DFT results

compound	symmetry	system	theory	remark	result
wurtzite AlN	P63mc	vacancy of Al next to interstitial H, charge 0, Cs symmetry, local vibrational mode: the 2nd highest of 3, a bend or wag of H across its bond to N	DFT-r2SCAN	the ground state's spin is unsure	KE(defect H)/KE(mode) 0.84; fraction of the mode's kinetic energy on one N atom 1.03 Å from the defect H atom 0.11; vibration angle of the defect's H atom with respect to the c-axis 73 degrees
fluorinated β-Ga2O3(010), with 2.9 terminal F and 8.7 bridging F per nm²	-	surface Ga atom (bonded to 2 F and 3 O; 1.6 Å below the surface's top heavy atom; one of 4 alike)	PBEsol ΔSCF on r²SCAN+rVV10 geometries	its lab check passed, but had no case like this; the surface is metastable, as it has a lower form	Ga 2p3/2 chemical shift referenced to the substrate's own Ga 2p3/2 line 0.06 eV
amorphous InGaZnO4	-	In atom (bonded to 5 O; 2.21 Å from the defect) at an O vacancy (charge +2; the missing O was bonded to 3 In; nearest metals In at 2.1 Å, In at 2.2 Å, In at 2.2 Å, Zn at 3.0 Å and In at 3.2 Å)	HSE06 on r²SCAN geometries	such values missed their lab check, which had only other elements; a learned potential made the glass	¹¹⁵In quadrupole coupling C_Q (eQV_zz/h) -252 MHz
bare Co(0001) slab	-	MoCl5 adsorbed on a full inhibitor layer of aniline (bound by aniline → C6H6N* + ½ H2; 2.0 per nm²), less one molecule per cell,, in-plane cell area 1.47 nm²	rev-vdW-DF2//r²SCAN+rVV10	not checked against measurements; its electronic state is in doubt	energy change on adsorption of the intact molecule (negative if bound) -4.10 eV
cyclo[C(CHC)CHCHCHCHCH]* + O* → cyclo[C(CHC)CHCCHCHCH]* + OH* on Ru(0001)	-	-	optB88-vdW//rev-vdW-DF2	not checked against measurements	ΔrE for separately adsorbed species 1.08 eV
F at the Σ5 (210)[001] symmetric tilt grain boundary in fcc Ir	-	substituting for Ir, 3.03 solute atoms per nm²	PBEsol + Landauer transport	the same calculation in r2SCAN missed its lab check on pure metals' clean boundaries; the solute changed the boundary's structure	solute-induced increase in specific grain boundary resistance 0.307 fΩ m²; AR 0.757 fΩ m²; mean electron reflectivity 61.0 %; area-normalized Landauer conductance 0.8048 ×10¹⁵ S/m²
YGe3	No. 63	r²SCAN meta-GGA geometry, axes labelled b, a, c from longest to shortest	r²SCAN + Boltzmann transport with a constant mean free path	not checked against measurements	transverse ordinary magnetoresistance Δρ/ρ0 (three-axis mean, B × mean free path = 100 T·nm) 3.2 %; transverse ordinary magnetoresistance Δρ/ρ0 (three-axis mean, B × mean free path = 1000 T·nm) 63 %; longitudinal orbital magnetoresistance Δρ/ρ at Bℓ = 100 T nm, averaged over three axes 1.7 %; longitudinal orbital magnetoresistance Δρ/ρ at Bℓ = 1000 T nm, averaged over three axes 29 %
gaseous Mn(MeCp)(CO)	-	name: carbonyl(methylcyclopentadienyl)manganese	ωB97M-V//ωB97X-D3(BJ)	-	ground-state multiplicity 5